(2×2)-O/Ru(0001) (1/4 ML O, hcp) with an additional 11.9 Cl nm⁻² adsorbed, reaction HCl(g) → Cl(surface) + 1/2 H2(g), 1.01 nm² cell by r2SCAN+rVV10 (remark: this method missed its lab check; a rebuilt layer, which a real surface needn't reach) -> avg. reaction energy, zero to current coverage -0.49 eV
HF-treated Al2O3(0001) (alpha phase, bare before treatment, 15.3 molecules adsorbed per nm²), reaction HF(g) → HF(surface, split or whole), 1.37 nm² cell by RPBE//r2SCAN+rVV10 (remark: not checked against measurements; a rebuilt layer, which a real surface needn't reach) -> avg. reaction energy, zero to current coverage -1.10 eV, avg. reaction energy, initial coverage 10.2 nm⁻², final coverage as stated -0.49 eV
initially bare TiN(100), after replacing 2.8 N per nm² by 3 F each, reaction N(surface) + 3 HF(g) → 3 F(surface) + NH3(g), 0.71 nm² cell by r2SCAN+rVV10 (remark: not checked against measurements; a rebuilt layer, which a real surface needn't reach) -> avg. reaction energy, zero to current coverage -3.48 eV, avg. reaction energy, initial coverage 1.4 nm⁻², final coverage as stated -3.38 eV
H-covered RuAl(110) at a coverage of 1.0 H atoms/nm², starting from the clean surface, reaction H(g) → H(surface), 1.00 nm² cell by r2SCAN+rVV10 (remark: this method missed its lab check; r2SCAN+rVV10's magnetism here may be an artefact) -> avg. reaction energy, zero to current coverage -3.11 eV
initially bare Si0.5Ge0.5(100), with buckled dimers (p(2×2)), after adsorbing 1.6 Br per nm², reaction HBr(g) → Br(surface) + 1/2 H2(g), 1.23 nm² cell by HSE06//r2SCAN+rVV10 (remark: r2SCAN+rVV10 missed its lab check on metals; one random arrangement of the alloy) -> avg. reaction energy, zero to current coverage -1.47 eV
restructured fluorinated (-111)-oriented monoclinic ZrO2 surface with F, after exchanging 4.5 × 10¹⁴ O atoms/cm² for 2 F apiece, reaction O(surface) + F2(g) → 2 F(surface) + 1/2 O2(g), 1.33 nm² cell by HSE06//r2SCAN+rVV10 (remark: not checked against measurements; a rebuilt layer, which a real surface needn't reach) -> avg. reaction energy, zero to current coverage -4.31 eV
F adsorbed on clean Ge(100)-p(2×2) with tilted dimers, 9.4 atoms/nm², reaction 1/2 F2(g) → F(surface), 1.28 nm² cell by RPBE//r2SCAN+rVV10 (remark: r2SCAN+rVV10 missed its lab check on metals; a rebuilt layer, which a real surface needn't reach) -> avg. reaction energy, zero to current coverage -3.13 eV, avg. reaction energy, initial coverage 7.8 nm⁻², final coverage as stated -2.80 eV
bare anatase TiO2(101) after chlorine-for-oxygen substitution (3.4 O nm⁻² replaced, Cl:O exchange ratio 2:1), reaction O(surface) + 2 HCl(g) → 2 Cl(surface) + H2O(g), 1.16 nm² cell by HSE06//r2SCAN+rVV10 (remark: not checked against measurements) -> avg. reaction energy, zero to current coverage -0.58 eV, avg. reaction energy, initial coverage 2.6 nm⁻², final coverage as stated -0.22 eV
initially bare MgO(100), after replacing 11.4 O per nm² by 2 F each, reaction O(surface) + F2(g) → 2 F(surface) + 1/2 O2(g), 1.41 nm² cell by r2SCAN+rVV10 (remark: not checked against measurements; a rebuilt layer, which a real surface needn't reach; the slab may be too thin) -> avg. reaction energy, zero to current coverage -5.37 eV
Ni(100) surface carrying 8.3 adsorbed nitrogen atoms per nm², with no termination before adsorption, reaction N(g) → N(surface), 0.96 nm² cell by RPBE//r2SCAN+rVV10 (remark: r2SCAN+rVV10 missed its lab check; its electronic state is in doubt) -> avg. reaction energy, zero to current coverage -5.41 eV
Cu(111) surface carrying 6.1 adsorbed fluorine atoms per nm², with no termination before adsorption, reaction 1/2 F2(g) → F(surface), 0.66 nm² cell by rev-vdW-DF2//r2SCAN+rVV10 (remark: r2SCAN+rVV10 missed its lab check) -> avg. reaction energy, zero to current coverage -2.80 eV, avg. reaction energy, initial coverage 4.6 nm⁻², final coverage as stated -2.81 eV
NH2/NH3-terminated AlN(0001) (3:1, one ligand on every top Al) after NH2-to-Br exchange at 6.0 sites/nm², reaction NH2(surface) + HBr(g) → Br(surface) + NH3(g), 1.00 nm² cell by r2SCAN+rVV10 (remark: not checked against measurements; a rebuilt layer, which a real surface needn't reach; the polar slab has an unscreened field) -> avg. reaction energy, zero to current coverage -0.66 eV, avg. reaction energy, initial coverage 3.0 nm⁻², final coverage as stated -0.45 eV